Computed values

[r2SCAN+D3(BJ)] triclinic ZnAs2F12 (#2), at 6 GPa: longest F bond length in the first coordination shell = 2.004 Å, ΔV/V0 = -11.63 %